DFT-PBE run on rhombohedral BaHfO2F2 in R3m, no. 160, at 3 GPa finished: cell volume per atom = 14.5 Å³ per atom
DFT-PBE run on orthorhombic BaZn2 in Imma, no. 74, -1% isotropic strain within the (001) plane finished: cell volume per atom = 28.6 Å³ per atom
r2SCAN+D3(BJ) run on rhombohedral Hg2Zn5S6Te in R3m, no. 160, -1% isotropic strain within the (0001) plane finished: strain energy per atom = 1.676 meV per atom, mean in-plane stress (negative in compression) = -1.196 GPa
RPBE run on tetragonal silver tantalate, using the NaTaO3 cell parameters finished: calculated band gap = 1.73 eV
DFT-PBEsol run on orthorhombic Fe3Ni5 in Pmm2, no. 25, +1% isotropic strain within the (001) plane finished: N(E) within ~0.2 eV of EF = 1.029 states/eV per atom, degree of spin polarisation around EF = -67.04 %, maximum site-projected spin moment = 2.729 Bohr magnetons
MACE-MPA-0+D3(BJ) (machine-learned potential) run on rhombohedral Y2SrTiO6 in R32, no. 155 (remark: without LO-TO splitting) finished: maximum zone-center phonon frequency (no LO-TO splitting) = 678 1/cm
SevenNet-l3i5 (machine-learned potential) run on trigonal CdZn2Se3 in P3m1, no. 156 finished: cell volume per atom = 25.7 Å³ per atom
DFT-PBEsol run on cubic HfTiW4 in F-43m, no. 216 finished: N(E) within ~0.2 eV of EF = 0.431 states/eV per atom
DFT-r2SCAN run on galena (PbS) in Fm-3m finished: electron effective mass m* = 0.17 mₑ; vs observed: electron mass = 0.16 m_e (halite)
DFT-PBEsol run on orthorhombic Mg2Co3O5 in Imm2, no. 44 finished: cell volume per atom = 11.1 Å³ per atom
DFT-r2SCAN run on tetragonal BaPd2Sb2 in P4/mmm, no. 123 (remark: without LO-TO splitting) finished: maximum zone-center phonon frequency (no LO-TO splitting) = 184 1/cm
r2SCAN+D3(BJ) run on trigonal HgZnSe2 in P-3m1, no. 164 (remark: doubtful: it includes the strain energy of another functional's geometry) finished: heat of formation = -0.36 eV/atom